With PET-MAD-S 1.6+D3(BJ) (machine-learned potential), we obtain for KH4WNS4 in I-4, tetragonal an elastic stiffness coefficient c44 of 4.24 GPa and a Poisson's ratio (Voigt–Reuss–Hill average) of 0.346.
Calculations on CdHgZn5Se7 (cadmium mercury zinc selenide) in R3m, rhombohedral with Stillinger-Weber (force field) yield an elastic stiffness coefficient c44 of 22.02 GPa, a Poisson's ratio (Voigt–Reuss–Hill average) of 0.309, a polycrystalline longitudinal elastic wave velocity vl of 4.090 km s⁻¹, a S-wave velocity of the polycrystalline material of 2.151 km s⁻¹ and a Debye temperature (elastic) of 247.8 K.
Calculations on Lu2CS in P6_3/mmc, hexagonal with DFT-HSE06 yield an elastic stiffness coefficient c44 of 81.42 GPa, a Poisson's ratio (Voigt–Reuss–Hill average) of 0.198, a polycrystalline longitudinal elastic wave velocity vl of 5.068 km s⁻¹, a S-wave velocity of the polycrystalline material of 3.109 km s⁻¹ and a Debye temperature (elastic) of 392.0 K.
Calculations on In3Al2N2Sb3 in R3m, rhombohedral with MACE-MPA-0 (machine-learned potential) yield an elastic stiffness coefficient c44 of 17.95 GPa, a Poisson's ratio (Voigt–Reuss–Hill average) of 0.371, a polycrystalline longitudinal elastic wave velocity vl of 3.829 km s⁻¹, a S-wave velocity of the polycrystalline material of 1.736 km s⁻¹ and a Debye temperature (elastic) of 199.7 K.
With PET-OMat-S (machine-learned potential), we obtain for Cd5ZnSe4Te2 in P3m1 an elastic stiffness coefficient c44 of 13.49 GPa, a Poisson's ratio (Voigt–Reuss–Hill average) of 0.340, a polycrystalline longitudinal elastic wave velocity vl of 3.363 km s⁻¹, a S-wave velocity of the polycrystalline material of 1.656 km s⁻¹ and a Debye temperature (elastic) of 176.3 K.
Calculations on CdInPSe in R3m with PET-OMAD-S (machine-learned potential) yield an elastic stiffness coefficient c44 of 19.50 GPa, a Poisson's ratio (Voigt–Reuss–Hill average) of 0.322, a polycrystalline longitudinal elastic wave velocity vl of 4.096 km s⁻¹, a S-wave velocity of the polycrystalline material of 2.098 km s⁻¹ and a Debye temperature (elastic) of 234.1 K.
Calculations on C2Ge7Si3 in P3m1 with PET-OMat-S (machine-learned potential) yield an elastic stiffness coefficient c44 of 46.24 GPa, a Poisson's ratio (Voigt–Reuss–Hill average) of 0.240, an empirical Vickers hardness estimate of 7.452 GPa, a polycrystalline longitudinal elastic wave velocity vl of 5.635 km s⁻¹, a S-wave velocity of the polycrystalline material of 3.294 km s⁻¹ and a Debye temperature (elastic) of 409.3 K.
With PET-OMAD-S (machine-learned potential), we obtain for InGa5Al2Sb8 (indium gallium aluminum antimonide) in R3m, rhombohedral an elastic stiffness coefficient c44 of 22.17 GPa, a Poisson's ratio (Voigt–Reuss–Hill average) of 0.272, an empirical Vickers hardness estimate of 3.785 GPa, a polycrystalline longitudinal elastic wave velocity vl of 3.902 km s⁻¹, a S-wave velocity of the polycrystalline material of 2.183 km s⁻¹ and a Debye temperature (elastic) of 234.3 K.